Crystal; Space group; System; Theory; Remark; Result
4H-SiC; P6₃mc, #186; P–vacancy complex (PSi–VSi), 4H polytype, charge -1, spin 1, on the hexagonal site of Si and the quasi-cubic site of Si, about Cs symmetry, nucleus: Si with 4 C at 1.82 to 1.90 Å, 1.82 Å from the atom with the most spin, mean of 2 alike; r²SCAN on HSE06 geometries; -; net spin on the atom (in its Voronoi cell) 0.000 electrons
gas-phase reaction Al(CH3)3 + SiH3NHSiH3 → Al(N(SiH3)2)(CH3)2 + CH4; -; "second reactant: a molecular model of an imide bridge; surface modeled: silicon nitride"; ωB97X-D3(BJ); -; "Al-N distance (new bond in the first product) 1.80 Å; Al-N Mayer bond order (new bond in the first product) 1.03; Hirshfeld charge on the Al in the first product 0.61 e; H-C distance (new bond in the second product) 1.10 Å; H-C Mayer bond order (new bond in the second product) 1.00"
monoclinic HfO₂; -; substitutional N impurity at the O site (NO), O site surrounded by 4 Hf atoms averaging 2.20 Å away, m_tot(q = 0) = 1 μB, m_tot(q = -1) = 0 μB, q = 0 not in its ground-state configuration; HISS; "one charge is never the lowest (negative U); the host also self-traps holes; such barriers missed their lab check, and real ones can be far lower"; "classical capture barrier from the configuration-coordinate curves (hole capture at charge -1) 0.18 eV; Marcus capture barrier (hole capture at charge -1) 0.10 eV"
wurtzite AlN; P6₃mc, #186; substitutional As impurity at the N site (AsN), charge +3, spin 1/2, about C1 symmetry, nucleus: Al with 3 N at 1.83 to 1.84 Å and 1 As at 2.53 Å, 2.53 Å from the atom with the most spin; PBEsol on HSE06 geometries; the isotropic part lacks core polarization; "isotropic ²⁷Al hyperfine coupling a 6.89 MHz; axial ²⁷Al hyperfine coupling b (A∥ = a + 2b) 6.81 MHz"
hydroxylated m-ZrO₂(1̄11) slab carrying 4.5 bridging OH per nm²; -; "reaction [C4H10O3P]H* + Hf(NMe2)4 → [C4H10O3P]Hf(NMe2)3* + HNMe2 (Hf(NMe2)4 = tetrakis(dimethylamido)hafnium) at a full inhibitor layer of butylphosphonic acid (bound by BuPO3H2 + OH* → PC4H10O3* + H2O; 4.5 per nm²), supercell area 1.33 nm², p_gas = 10 Pa"; transition-state theory on optB88-vdW//r²SCAN+rVV10; "not checked against measurements; a product has no bond to the surface, and might desorb; an unconfirmed saddle; other bonds change too; the reference layer relaxed to a lower form; the separated products may be too high; with estimated vibrations"; "log10 of the net rate per site in s⁻¹, ignoring competing reactions (150 °C) 0.1; log10 of the net rate per site in s⁻¹, ignoring competing reactions (250 °C) -0.9; log10 of the net rate per site in s⁻¹, ignoring competing reactions (350 °C) -1.6"
aqueous Si-O scission with NH₃ as the etching species (Si(OH)₂F-OSiH₃ cluster for SiO₂); -; 3 extra explicit H2O, [etchant] = 1 M, associative pathway; DLPNO-CCSD(T)/CBS//B3LYP-D4 plus ωB97M-V/SMD solvation; "this method missed its lab check; the change with temperature is unreliable"; log10 of the Eyring rate per bond in s⁻¹ (80 °C, 1 mol/L of etchant) -5.5
Si(001)/Si₂N₂O system; -; Si dangling bond (backed by three Si, a centre of the Pb family) near the interface, 0.8 Å into the Si from interface 1, total charge 0, reaction: Si• + H2O → Si-OH + H; RPBE; "one path at one site in one model; the bonds that change differ from those named; the released atom ends up bonded, not free; not checked against measurements"; energy of the transition state relative to the neutral dangling bond alone and H2O in the gas 1.72 eV
NiAl(110) with 1.1 F per nm² on its terrace; -; etch step *Ni + *F → NiF(g) (the Ni is an adatom, and takes F from the terrace), 0.92 nm² cell; rev-vdW-DF2//r²SCAN+rVV10; "not checked against measurements; another form of the site takes a further ligand with no barrier"; "reaction energy (to the adsorbed products, before desorption) 0.24 eV; reaction energy (to the adsorbed product in its lowest form found) -0.09 eV"
α-cristobalite SiO₂(101) with single silanols (one OH per surface Si) at 4.9 per nm²; -; "reaction O-SiMe3* + H2O → O-H* + SiMe3(OH) (inhibitor's displacement; following O-H* + SiMe3(NMe2) → O-SiMe3* + HNMe2; the grafted Si is bonded to one O of the surface), surface supercell of 1.63 nm²"; transition-state theory on r²SCAN+rVV10; not checked against measurements; "log10 of the rate constant of crossing the barrier in s⁻¹ (from the adsorbed state, 300 °C) -2.6; log10 of the rate constant of crossing the barrier in s⁻¹ (from the adsorbed state, 400 °C) -0.5"
gaseous SnMe2(NH2)2; -; name: diamidodimethyltin; B2GP-PLYP-D3(BJ)//ωB97X-D3(BJ); "not checked against measurements; the ion is at best metastable"; "adiabatic electron affinity -0.37 eV; anion vertical detachment energy 0.79 eV"
gaseous Sn(NH2)3; -; name: triamidotin; CCSD(T)//ωB97X-D3(BJ); "not checked against measurements; a structure keeps a stray imaginary mode"; adiabatic ionization energy 6.59 eV
the gas-phase protolysis Ti(N(CH3)2)3Cp + HCl → Ti(N(CH3)2)2CpCl + HN(CH3)2; -; -; ωB97X-D3(BJ); -; "Ti-N distance (reacting bond in the first reactant) 1.91 Å; Ti-N Mayer bond order (reacting bond in the first reactant) 1.00; Hirshfeld charge on the Ti in the first reactant 0.44 e; H-Cl distance (reacting bond in the second reactant) 1.28 Å; H-Cl Mayer bond order (reacting bond in the second reactant) 0.99"
clean Ru(0001); -; "tricarbonyl(trimethylenemethane)ruthenium adsorbed on a full inhibitor layer of N,N-dimethylaniline (bound by PhNMe2 → C8H10N* + ½ H2; 1.9 per nm²), less one molecule per cell,, supercell area of 1.57 nm²"; optB88-vdW//r²SCAN+rVV10; not checked against measurements; molecular adsorption energy (negative if bound) -0.77 eV
surface reaction CNH₂_ads → CNH_ads + H_ads on RhAl(110), Al/Rh termination; -; -; r²SCAN+rVV10//rev-vdW-DF2; not checked against measurements; reaction energy (each species adsorbed separately) -0.16 eV
H-transfer step from adsorbed N(CH₃)₂ to the Ir(111) surface, N(CH₃)₂* → CH₃NCH₂* + H*; -; -; optB88-vdW//rev-vdW-DF2; the same calculation in rev-vdW-DF2 missed its lab check; activation barrier from the adsorbed reactant 0.48 eV
SiHN(C(CH₃)(NCH₃))(CH₃)* → Me-amd* + SiH* on the Rh(111) surface; -; Me-amd: N,N'-dimethylacetamidinate; harmonic transition-state theory on rev-vdW-DF2; this method missed its lab check on barriers; "log10 of the forward rate constant in s⁻¹ (200 °C) 10.8; log10 of the forward rate constant in s⁻¹ (300 °C) 11.2; log10 of the forward rate constant in s⁻¹ (400 °C) 11.5; log10 of the backward rate constant in s⁻¹ (300 °C, per site at unit coverages) 9.2"
a regular In-O bond near the interface of amorphous SiO2 on amorphous InGaZnO4; -; 1.8 Å into the amorphous InGaZnO4 from interface 1, total charge 0, reaction: among the atoms of In-O + HF, a step that breaks In-O, In-O, Zn-O, Zn-F, Zn-O and O-H and forms In-O, In-F, Zn-O, Zn-O and O-H; r²SCAN; "one path at one site in one model; a more direct path may be much lower; may include a change elsewhere in the stack; not checked against measurements"; energy of the transition state relative to the neutral site alone and HF in the gas 0.74 eV
ZB GaN containing 16.7% calcium and 16.7% silicon (cation basis); -; zero external stress, random alloy modelled by one Ga₃₂Ca₈Si₈N₄₈ SQS; GGA-PBEsol; not checked against measurements; lattice constant a 4.556 Å
bare Mo(110); -; "reaction Mo(PhEt)2 → C16H19Mo* + H* (by C-H scission; Mo(PhEt)2 = bis(ethylbenzene)molybdenum) at a full inhibitor layer of pyridine (bound by pyridine → C5H4N* + ½ H2; 4.6 per nm²), 1.54 nm² cell"; r²SCAN+rVV10; -; "reacting C-H distance at the transition state 1.63 Å; reacting H-Mo distance at the transition state 1.84 Å; reacting C-Mo distance at the transition state 2.38 Å"
a Si dangling bond (backed by two Si and one Ge) near the interface of HfO2/SiO2 on Si0.75Ge0.25(001) strained to Si; -; 0.4 Å into the Si0.75Ge0.25 from interface 1, the upper (001) face of Si0.75Ge0.25 against SiO2, total charge 0, reaction: Si-H → bare Si + H on a nearby anion; HISS; "one path at one site in one model; the same calculation in HSE06 missed its lab check"; "forward barrier 2.87 eV; reverse barrier 0.49 eV; reaction energy (final less initial state) 2.38 eV"
hydroxylated α-Al₂O₃(0001) surface with 15.3 bridging OH groups per nm²; -; "C atom (in C4H10Ga; bonded to 3 H and C; one of 2 alike) of the adsorbed product of the step O-H* + GaEt3 → O-GaEt2* + C2H6, surface coverage 0.73 nm⁻²"; r²SCAN ΔSCF on r²SCAN+rVV10 geometries; "not checked against measurements; the product may have lower forms"; "core-level C 1s binding-energy shift (relative to C bonded to 3 H and C in gaseous GaEt3) -1.58 eV; initial-state part of the C 1s shift (relative to C bonded to 3 H and C in gaseous GaEt3) -0.73 eV; final-state (screening) part of the C 1s shift (relative to C bonded to 3 H and C in gaseous GaEt3) -0.85 eV"
B-Ta2O5; C2/c; Nb on Ta's site; r²SCAN; -; "Bader charge of the Nb atom (defect charge 0) 2.90 e; Bader charge of the Nb atom (defect charge -1) 2.70 e"
clean Cu(111); -; "reaction [C6H6N]* + Hf(OtBu)4 → OtBu* + [C6H6N]Hf(OtBu)3 (Hf(OtBu)4 = tetrakis(tert-butoxo)hafnium) at a full inhibitor layer of aniline (bound by aniline → C6H6N* + ½ H2; 5.4 per nm²), supercell area 1.48 nm², p_gas = 10 Pa"; transition-state theory on r²SCAN+rVV10; "not checked against measurements; a surface atom is drawn up, over an unknown barrier; an inhibitor lifts off the surface, over an unknown barrier; an unconfirmed saddle; with estimated vibrations"; "log10 of the net rate per site in s⁻¹, ignoring competing reactions (150 °C) -30.4; log10 of the net rate per site in s⁻¹, ignoring competing reactions (250 °C) -24.4; log10 of the net rate per site in s⁻¹, ignoring competing reactions (350 °C) -20.7"
the gas-phase oxidative addition Mo(CO)5 + SiH4 → MoH(SiH3)(CO)5; -; -; CCSD(T)//ωB97X-D3(BJ); "the same calculation in ωB97M-V missed its lab check on activation energies; a far lower saddle may exist; its basis overbinds saddles with such heavy atoms, so the barrier is probably too low"; transition-state enthalpy at 298 K (relative to the separated reactants, singlet path, step 2 of 2) 22.3 kJ/mol